Computed values

Task: estimate the MACE-MPA-0 (machine-learned potential) result for ordered In$_{0.75}$Al$_{0.25}$P (R3m).
Answer: average volume per atom 25.1 Å^3/atom

Task: estimate the PBEsol result for ordered TaMoGe₀.₅Si₀.₅ (P4mm).
Answer: average volume per atom 15.7 Å^3/atom

Task: estimate the PET-OMat-S (machine-learned potential) result for Nb$_{2}$PdSi$_{2}$ (Immm) (uniaxial [100] strain of +0.75%).
Answer: average volume per atom 15.6 Å^3/atom

Q: What does HSE06 give for ZrNb3C2N2 (P4/mmm)?
A: The average volume per atom is 11.1 Å^3/atom.

Q: What does TM give for YZrLi$_{2}$ (Fm$\bar{3}$m)?
A: The average volume per atom is 21.6 Å^3/atom.

Task: estimate the PET-MAD-S 1.6 (machine-learned potential) result for ordered GaP$_{0.8}$Sb$_{0.2}$ (Imm2) ((100) in-plane biaxial strain of +1%).
Answer: average volume per atom 22.0 Å^3/atom

Q: What does B3LYP give for In$_{2}$PBi (I$\bar{4}$2d)?
A: The average volume per atom is 33.0 Å^3/atom.

Task: estimate the LDA result for Au3Cu2In (P-6m2).
Answer: average volume per atom 15.7 Å^3/atom